Calculated properties

Within PBEsol on HSE06 geometries, a Ge dangling bond (backed by three Ge) (charge 0; spin moment 1 μB; 1.5 Å into the Ge from the interface; nearest its centre are Ge at 0.0 Å, Ge at 2.4 Å and Ge at 2.4 Å) in a stack of GeO2/Ge(001) stack (remark: atoms' shifts narrowly missed their lab check; one small model of the interface) is found to have an initial-state Ge 2p XPS shift produced by the defect at a single atomic site 0.0 Å from its center of 0.06 eV, a defect-induced Ge 2p BE shift without final-state effects (mean of 3 atoms 2.4 Å from the defect center) of -0.01 eV, an initial-state O 1s XPS shift produced by the defect at a single atomic site 3.3 Å from its center of 0.11 eV, an initial-state O 1s XPS shift produced by the defect at a single atomic site 3.4 Å from its center of -0.01 eV, a defect-induced O 1s BE shift without final-state effects (mean of 2 atoms 3.5 Å from the defect center) of -0.01 eV and an initial-state Ge 2p XPS shift produced by the defect at a single atomic site 3.8 Å from its center of -0.01 eV. Within PBEsol on HSE06 geometries, a Ge vacancy (charge 0; 7.8 Å into the Si0.5Ge0.5 from the interface; nearest its centre are Si at 2.0 Å, Si at 2.0 Å and Ge at 2.1 Å) in a stack of coherent Si0.5Ge0.5/Si(001) heterostructure with Si0.5Ge0.5 strained to the substrate (remark: atoms' shifts narrowly missed their lab check; one small model of the interface) is found to have an initial-state Ge 2p XPS shift produced by the defect at a single atomic site 3.9 Å from its center of -0.07 eV, an initial-state Si 2p XPS shift produced by the defect at a single atomic site 4.0 Å from its center of -0.10 eV, a defect-induced Ge 2p BE shift without final-state effects (mean of 3 atoms 4.0 Å from the defect center) of -0.09 eV and an initial-state Ge 2p XPS shift produced by the defect at a single atomic site 4.4 Å from its center of -0.03 eV.